B3LYP-D4/C-PCM gives the second transition state in the aqueous cleavage of the Si-Si bond of Si(OH)2F-SiH3 (a cluster model of silicon) by OH⁻ (3 further explicit waters, etchant at 1 mol/L, associative path; at this point: Si-Si breaks) a Si-Si distance (bond to the leaving group) of 3.093 Å and a magnitude of the imaginary frequency of 129 cm-1.

r2SCAN+rVV10 predicts that P21/c-phase Hf₀.₅Zr₀.₅O₂ with 6.25% of the cation sites taken by Sc and 3.12% of the anion sites taken by F (zero stress, one Hf₁₅Zr₁₅Sc₂O₆₂F₂ special quasirandom structure (SQS)) has an effective coordination number of Sc of 6.8, a mean bond length of Sc of 2.144 Å, an effective coordination number of Hf of 6.7, a mean bond length of Hf of 2.127 Å, an effective coordination number of Zr of 6.7 and a mean bond length of Zr of 2.138 Å.